Calculated properties

DFT-PBEsol predicts that RhCo2Pt (I-4m2) has an elastic stiffness constant C12 of 199.7 GPa, an elastic stiffness constant C13 of 186.3 GPa, an elastic stiffness constant C33 of 346.3 GPa, an elastic stiffness constant C44 of 158.2 GPa, a largest on-site spin moment of 1.807 μ_B and a Poisson's ratio (Voigt–Reuss–Hill average) of 0.301.